Computed values

formula & space group & system & functional & remark & result \\
\hline
Sc5Al3N8 & P-4 & neutral N vacancy (next to 2 Al and 2 Sc), 32-atom cell & PBEsol & doubtful: the moment doesn't fit the electron count, so bands are partly filled on this k-mesh & total spin magnetic moment of the cell 0.722 μB; maximum site-projected spin moment 0.061 μB \\
Ag$_6$Au$_8$Pt & R-3 & (10-11)-oriented surface, d$_{slab}$ = 11.7 Å & v2-sregTM & - & DOS within ~0.2 eV of E$_F$ 0.279 states/eV per atom \\
Cr$_5$V$_3$ & Im-3m & neutral vanadium on the chromium site (next to 2 Cr and 6 V), Cr-rich environment, 32 atoms per supercell & vdW-DF2 & doubtful: it includes the strain energy of another functional's geometry & formation energy 0.1 eV \\
CaMnCl4 & P2/m & - & r2SCAN+rVV10 & doubtful & hole conductivity effective mass (directional harmonic mean) 1.886 m_e \\